Computed values

Compound  Space group  Case  Functional  Result
LaYTi2O6  I-42m  -  MACE-MPA-0 (machine-learned potential)  lowest q = 0 optical phonon frequency ν_opt (minus sign if imaginary) -122.9 cm⁻¹
Al2GaN4Sb  P3m1  -  PET-OMat-S (machine-learned potential)  lowest q = 0 optical phonon frequency ν_opt (minus sign if imaginary) 53.23 cm⁻¹
CdMgSSe  Pmm2  (001)-plane biaxial strain: -2%  DFT (PBEsol)  lowest q = 0 optical phonon frequency ν_opt (minus sign if imaginary) 58.27 cm⁻¹; average electronic part of the relative permittivity 5.520
tetragonal C2Sr  -  uniaxially strained by +2% along [001]  PET-OMat-S (machine-learned potential)  lowest q = 0 optical phonon frequency ν_opt (minus sign if imaginary) 178.4 cm⁻¹
fluorite-type Al2Cu  Fm-3m  -  BLYP  lowest q = 0 optical phonon frequency ν_opt (minus sign if imaginary) 242.4 cm⁻¹
Ga2Te5  I4/m  -  DFT (PBEsol)  lowest q = 0 optical phonon frequency ν_opt (minus sign if imaginary) 60.73 cm⁻¹
Cd3AsSb  Cmme  -  PET-MAD-S 1.6 (machine-learned potential)  lowest q = 0 optical phonon frequency ν_opt (minus sign if imaginary) -46.93 cm⁻¹
Co2IrNi  P4/mmm  at 16 GPa  MACE-MPA-0 (machine-learned potential)  lowest q = 0 optical phonon frequency ν_opt (minus sign if imaginary) 126.6 cm⁻¹
GaAlP2  P-4m2  -1.2% biaxial strain in the (110) plane  DFT (PBEsol)  lowest q = 0 optical phonon frequency ν_opt (minus sign if imaginary) 113.6 cm⁻¹; average electronic part of the relative permittivity 9.438
FeNiW6  Pm-3  -  SevenNet-l3i5 (machine-learned potential)  lowest q = 0 optical phonon frequency ν_opt (minus sign if imaginary) 46.57 cm⁻¹
Hf2NiSi4Ta  Pm  -  MACE-MPA-0 (machine-learned potential)  lowest q = 0 optical phonon frequency ν_opt (minus sign if imaginary) 84.10 cm⁻¹
skutterudite CeP12Ru4  -  at 6 GPa  DFT-LDA  lowest q = 0 optical phonon frequency ν_opt (minus sign if imaginary) 94.87 cm⁻¹